Simulation summary

crystal & space group & case & theory & result & measured \\
\hline
La$_2$SnTe & P4/mmm, No. 123 & - & r²SCAN, harmonic & lowest optical phonon at Γ (negative if imaginary) by r2SCAN 59 cm⁻¹; highest phonon at Γ without the LO shift by r2SCAN 139 cm⁻¹; lowest phonon among the waves that double the cell (negative if imaginary) by r2SCAN 38 cm⁻¹; most imaginary phonon (negative, or 0 if there is none) by r2SCAN 0 cm⁻¹; top of the phonon spectrum by r2SCAN 142 cm⁻¹; mean phonon frequency by r2SCAN 101 cm⁻¹ & - \\
Al$_9$O$_3$N$_7$ & R3m, No. 160 & - & HSE06 & theoretical band gap 2.81 eV & - \\
SnGe$_3$O$_8$ & Immm, No. 71 & bands: hse06, direction: fastest, kelvin: 300, field: 300, length: 50 & ensemble Monte Carlo (on r²SCAN's valleys corrected by HSE06) & maximum drift velocity of electrons 2.88 10⁷ cm/s; field at which electrons reach 90% of their maximum velocity 310 kV/cm; drift velocity of electrons at 300 kV/cm 2.56 10⁷ cm/s; mean energy of electrons at 300 kV/cm 0.206 eV; mean velocity of electrons over their first 50 nm at 300 kV/cm 2.42 10⁷ cm/s; electron mobility along the field by Monte Carlo 360 cm²/(V s) & - \\
2H-moly disulfide & P6$_3$/mmc, No. 194 & - & r²SCAN+D4 & energy of formation -0.99 eV per atom & formation enthalpy -276 kJ/mol \\